Relaxed structures from a DFT study of these cases:
- bis(ethylcyclopentadienyl)ruthenium adsorbed on a full inhibitor layer of butanethiol (bound by BuSH → C4H9S* + ½ H2; 7.0 per nm²) on bare Rh(111)
- the reaction Ru(EtCp)2 → Ru(EtCp)* + EtCp* (Ru(EtCp)2 = bis(ethylcyclopentadienyl)ruthenium) at a full inhibitor layer of butanethiol (bound by BuSH → C4H9S* + ½ H2; 7.0 per nm²) on bare Rh(111)
- the reaction [C4H9S]* + Ru(EtCp)2 → EtCp* + [C4H9S]Ru(EtCp) (Ru(EtCp)2 = bis(ethylcyclopentadienyl)ruthenium) at a full inhibitor layer of butanethiol (bound by BuSH → C4H9S* + ½ H2; 7.0 per nm²) on bare Rh(111)
- the reaction Ru(EtCp)2 → C14H17Ru* + H* (by C-H scission; Ru(EtCp)2 = bis(ethylcyclopentadienyl)ruthenium) at a full inhibitor layer of butanethiol (bound by BuSH → C4H9S* + ½ H2; 7.0 per nm²) on bare Rh(111)
- bis(ethylcyclopentadienyl)ruthenium adsorbed on a full inhibitor layer of butanethiol (bound by BuSH → C4H9S* + ½ H2; 7.0 per nm²), less one molecule per cell, on bare Rh(111)
- the reaction Ru(EtCp)2 → C14H17Ru* + H* (by C-H scission; Ru(EtCp)2 = bis(ethylcyclopentadienyl)ruthenium) at a full inhibitor layer of butanethiol (bound by BuSH → C4H9S* + ½ H2; 7.0 per nm²), less one molecule per cell, on bare Rh(111)
- the reaction Ru(EtCp)2 → Ru(EtCp)* + EtCp* (Ru(EtCp)2 = bis(ethylcyclopentadienyl)ruthenium) at a full inhibitor layer of butanethiol (bound by BuSH → C4H9S* + ½ H2; 7.0 per nm²), less one molecule per cell, on bare Rh(111)
- the reaction [C4H9S]* + Ru(EtCp)2 → EtCp* + [C4H9S]Ru(EtCp) (Ru(EtCp)2 = bis(ethylcyclopentadienyl)ruthenium) at a full inhibitor layer of butanethiol (bound by BuSH → C4H9S* + ½ H2; 7.0 per nm²), less one molecule per cell, on bare Rh(111)

They can include metastable forms and reference structures, such as a clean host or a free molecule. Learned potentials proposed many of the starting structures, and made any amorphous part.

A slab (C38H72Rh64RuS6, net moment 7.6 μB), relaxed in r2SCAN+rVV10 with the first 32 atoms held:
181
Lattice="10.7142 0 0 -5.3571 9.2788 0 0 0 32.5" pbc="T T F"
Rh 0 1.546 6
Rh 2.679 1.546 6
Rh 5.357 1.546 6
Rh 8.036 1.546 6
Rh -1.339 3.866 6
Rh 1.339 3.866 6
Rh 4.018 3.866 6
Rh 6.696 3.866 6
Rh -2.679 6.186 6
Rh 0 6.186 6
Rh 2.679 6.186 6
Rh 5.357 6.186 6
Rh -4.018 8.506 6
Rh -1.339 8.506 6
Rh 1.339 8.506 6
Rh 4.018 8.506 6
Rh 1.339 0.773 8.187
Rh 4.018 0.773 8.187
Rh 6.696 0.773 8.187
Rh 9.375 0.773 8.187
Rh 0 3.093 8.187
Rh 2.679 3.093 8.187
Rh 5.357 3.093 8.187
Rh 8.036 3.093 8.187
Rh -1.339 5.413 8.187
Rh 1.339 5.413 8.187
Rh 4.018 5.413 8.187
Rh 6.696 5.413 8.187
Rh -2.679 7.732 8.187
Rh 0 7.732 8.187
Rh 2.679 7.732 8.187
Rh 5.357 7.732 8.187
Rh -0.007 0.017 10.343
Rh 2.675 0.001 10.323
Rh -1.341 2.337 10.348
Rh 4.006 2.322 10.315
Rh -2.676 4.642 10.312
Rh 5.343 4.627 10.346
Rh 6.689 6.948 10.333
Rh 2.665 9.272 10.333
Rh 1.33 2.327 10.381
Rh 6.696 2.322 10.361
Rh 0.02 4.642 10.411
Rh 2.659 4.622 10.39
Rh -1.334 6.944 10.361
Rh 1.344 6.939 10.354
Rh 4.017 6.957 10.353
Rh -0.011 9.265 10.355
Rh 5.369 1.522 12.518
Rh 2.653 1.555 12.509
Rh 7.985 1.554 12.522
Rh 6.687 3.849 12.506
Rh -2.692 6.155 12.503
Rh 5.352 6.196 12.532
Rh -4.032 8.494 12.477
Rh -1.382 8.542 12.547
Rh 1.32 8.504 12.522
Rh 4.025 8.491 12.512
Rh -0.021 1.555 12.608
Rh 4.005 3.824 12.552
Rh -1.298 3.879 12.562
Rh 0.03 6.194 12.589
Rh 2.715 6.165 12.58
Rh 1.328 3.881 13.022
H 1.317 2.228 13.608
S 9.229 0.821 14.209
S -2.601 4.634 14.226
S 4.45 2.431 14.33
S -2.81 8.206 14.306
S 4.153 5.911 14.406
S 0.953 7.358 14.424
C 1.14 4.205 15.107
H 0.062 4.351 15.189
H 1.334 0.712 15.277
H 1.629 5.169 15.25
H 4.984 7.985 15.365
H 3.058 0.936 15.534
H 6.519 2.776 15.498
C 2.248 0.209 15.575
H 5.404 4.15 15.64
H -0.763 8.632 15.607
H 6.203 0.063 15.689
C 5.491 3.064 15.714
H -2.6 6.472 15.697
C 4.275 7.228 15.696
H -1.098 2.498 15.841
C -2.212 5.46 15.827
H 3.275 7.664 15.754
C 0.286 8.408 15.786
C 9.495 1.416 15.941
H -1.122 5.526 15.881
H 2.643 2.985 16.024
H -0.261 0.978 16.22
H 1.039 2.33 16.185
C 1.609 3.249 16.214
H 7.519 1.534 16.793
H 6.827 4.665 16.838
H 5.752 6.303 16.931
H -4.056 8.13 16.933
C -3.186 8.791 16.911
C 8.473 1.045 16.999
H 5.058 1.433 17.01
C 4.966 2.516 17.029
C 7.884 4.796 17.03
H 4.161 5.597 17.042
C 4.69 6.548 16.989
H -2.317 8.133 17.003
H 2.931 9.249 16.982
H 3.901 2.715 17.101
C 0.518 7.737 17.138
H 8.276 3.787 17.165
H -0.124 6.86 17.219
H 1.54 7.349 17.193
C 1.459 3.899 17.567
H -0.73 4.01 17.744
H 2.967 1.159 18.037
H 6.294 0.289 18.12
C 2.16 0.43 18.119
C 0.225 4.296 18.135
H -0.743 9.142 18.133
H 1.248 1.031 18.166
H 3.52 4.384 18.233
H -1.681 6.171 18.207
H -3.38 6.467 18.232
H 4.876 8.332 18.192
H 6.687 2.851 18.287
C 5.621 3.073 18.289
H 5.554 4.164 18.271
C -2.644 5.666 18.277
C 4.395 7.35 18.253
H 3.32 7.545 18.291
C 0.257 8.731 18.271
H -0.654 1.144 18.45
C 9.023 1.479 18.362
H 9.091 2.562 18.379
C 2.464 4.517 18.363
C 0.447 5.274 19.142
C 1.859 5.435 19.273
H -2.187 8.221 19.311
C -3.029 8.905 19.393
C 8.27 1.05 19.607
H 7.223 1.339 19.581
H 4.978 1.484 19.622
C 4.987 2.57 19.577
C -2.738 4.977 19.635
H 4.423 5.656 19.637
H 5.903 6.586 19.632
C 4.821 6.667 19.55
H -3.909 8.302 19.605
H 3.95 2.896 19.667
H -2.011 4.168 19.736
H -0.309 5.798 19.692
C 0.388 8.284 19.722
H 6.988 4.565 19.825
H 2.962 9.252 19.768
H 2.371 6.106 19.942
H 1.338 7.796 19.917
H -0.409 7.611 20.027
Ru 1.289 3.589 20.066
H 2.501 0.275 20.243
H -2.532 5.699 20.433
H 4.473 7.234 20.419
H 0.332 9.148 20.386
H 8.716 1.538 20.474
H 5.533 2.933 20.454
H 0.094 0.151 20.633
H 3.02 1.552 21.548
C 0.184 0.558 21.641
C 0.81 1.923 21.63
C 2.199 2.243 21.65
C 0.099 3.142 21.852
H -0.975 3.232 21.93
C 2.354 3.631 21.929
H 9.876 0.663 22.013
H 3.292 4.155 22.043
C 1.044 4.196 22.066
H -3.415 8.664 22.18
H 0.813 5.225 22.304
C -4.429 8.848 22.537
H 5.766 7.888 22.567
H -4.358 9.23 23.557

A slab (C38H72Rh64RuS6, net moment 7.6 μB), relaxed in r2SCAN+rVV10 with the first 32 atoms held:
181
Lattice="10.7142 0 0 -5.3571 9.2788 0 0 0 32.5" pbc="T T F"
Rh 0 1.546 6
Rh 2.679 1.546 6
Rh 5.357 1.546 6
Rh 8.036 1.546 6
Rh -1.339 3.866 6
Rh 1.339 3.866 6
Rh 4.018 3.866 6
Rh 6.696 3.866 6
Rh -2.679 6.186 6
Rh 0 6.186 6
Rh 2.679 6.186 6
Rh 5.357 6.186 6
Rh -4.018 8.506 6
Rh -1.339 8.506 6
Rh 1.339 8.506 6
Rh 4.018 8.506 6
Rh 1.339 0.773 8.187
Rh 4.018 0.773 8.187
Rh 6.696 0.773 8.187
Rh 9.375 0.773 8.187
Rh 0 3.093 8.187
Rh 2.679 3.093 8.187
Rh 5.357 3.093 8.187
Rh 8.036 3.093 8.187
Rh -1.339 5.413 8.187
Rh 1.339 5.413 8.187
Rh 4.018 5.413 8.187
Rh 6.696 5.413 8.187
Rh -2.679 7.732 8.187
Rh 0 7.732 8.187
Rh 2.679 7.732 8.187
Rh 5.357 7.732 8.187
Rh -0.007 0.017 10.343
Rh 2.675 0.001 10.323
Rh -1.341 2.337 10.348
Rh 4.006 2.322 10.315
Rh -2.676 4.642 10.312
Rh 5.343 4.627 10.346
Rh 6.689 6.948 10.333
Rh 2.665 9.272 10.334
Rh 1.33 2.327 10.381
Rh 6.696 2.323 10.362
Rh 0.02 4.643 10.411
Rh 2.66 4.622 10.39
Rh -1.334 6.944 10.361
Rh 1.344 6.939 10.354
Rh 4.017 6.957 10.353
Rh -0.011 9.265 10.355
Rh 5.369 1.522 12.518
Rh 2.653 1.556 12.508
Rh 7.986 1.553 12.522
Rh 6.687 3.849 12.507
Rh -2.692 6.155 12.502
Rh 5.351 6.197 12.533
Rh -4.032 8.494 12.476
Rh -1.382 8.542 12.547
Rh 1.32 8.505 12.522
Rh 4.025 8.492 12.513
Rh -0.021 1.555 12.608
Rh 4.005 3.823 12.553
Rh -1.297 3.879 12.561
Rh 0.03 6.194 12.589
Rh 2.714 6.164 12.581
Rh 1.328 3.881 13.021
H 1.318 2.229 13.608
S 9.229 0.822 14.211
S -2.604 4.632 14.223
S 4.453 2.431 14.332
S -2.811 8.206 14.305
S 4.152 5.911 14.407
S 0.952 7.359 14.423
C 1.137 4.205 15.106
H 0.058 4.345 15.189
H 1.619 5.172 15.249
H 1.33 0.712 15.269
H 4.979 7.986 15.367
H 3.054 0.939 15.528
H 6.521 2.776 15.501
C 2.244 0.211 15.57
H 5.407 4.15 15.641
H -0.762 8.636 15.608
H 6.205 0.063 15.691
C 5.493 3.065 15.716
H -2.622 6.469 15.695
C 4.271 7.227 15.698
H -1.097 2.501 15.841
C -2.223 5.461 15.824
H 3.271 7.662 15.756
C 0.286 8.409 15.786
C 9.496 1.42 15.943
H -1.134 5.539 15.874
H 2.648 2.99 16.017
H -0.259 0.982 16.223
H 1.046 2.328 16.181
C 1.612 3.25 16.211
H 7.521 1.539 16.796
H 6.825 4.656 16.843
H 5.75 6.302 16.932
H -4.062 8.143 16.939
C -3.189 8.799 16.909
C 8.474 1.048 17
H 5.06 1.435 17.012
C 4.967 2.517 17.031
C 7.882 4.792 17.029
H 4.158 5.598 17.047
C 4.687 6.548 16.991
H -2.323 8.135 16.999
H 2.931 9.252 16.982
H 3.902 2.715 17.099
C 0.516 7.737 17.138
H 8.282 3.786 17.163
H -0.128 6.86 17.217
H 1.538 7.347 17.193
C 1.464 3.897 17.565
H -0.725 4.024 17.729
H 2.986 1.164 18.02
H 6.294 0.287 18.123
C 2.173 0.443 18.114
C 0.229 4.301 18.127
H -0.743 9.143 18.133
H 1.267 1.053 18.166
H 3.524 4.369 18.241
H -1.681 6.171 18.201
H -3.381 6.465 18.228
H 4.874 8.335 18.189
H 6.684 2.855 18.293
C 5.617 3.074 18.293
H 5.549 4.165 18.276
C -2.644 5.665 18.274
C 4.396 7.352 18.255
H 3.32 7.543 18.296
C 0.255 8.73 18.272
C 9.023 1.477 18.366
H 9.101 2.559 18.386
C 2.469 4.506 18.367
H 10.058 1.134 18.455
C 0.453 5.279 19.134
C 1.865 5.427 19.276
H -2.216 8.189 19.281
C -3.015 8.919 19.389
C 8.261 1.048 19.605
H 7.219 1.354 19.581
H 4.975 1.482 19.624
C 4.984 2.569 19.582
C -2.734 4.977 19.632
H 4.44 5.659 19.639
H 5.914 6.6 19.625
C 4.832 6.673 19.55
H -3.921 8.372 19.634
H 3.947 2.894 19.677
H -2.007 4.167 19.728
H -0.302 5.808 19.681
C 0.382 8.282 19.723
H 6.991 4.568 19.826
H 2.933 9.247 19.755
H 1.326 7.781 19.919
H 2.379 6.091 19.95
H -0.424 7.62 20.028
Ru 1.265 3.584 20.059
H 2.585 0.282 20.229
H -2.522 5.698 20.429
H 4.485 7.238 20.421
H 0.337 9.147 20.387
H 8.711 1.518 20.48
H 5.532 2.931 20.458
H 10.484 0.251 20.65
C 0.223 0.503 21.61
H 2.989 1.584 21.616
C 0.777 1.899 21.602
C 2.151 2.261 21.685
H -4.31 9.082 21.748
C 0.018 3.098 21.786
H -1.059 3.17 21.819
C 2.256 3.652 21.967
C 0.925 4.176 22.048
H 3.172 4.205 22.117
H 0.653 5.198 22.272
H 9.046 0.933 22.613
C 9.92 0.29 22.731
H 4.214 8.534 22.741
H 10.363 0.51 23.704
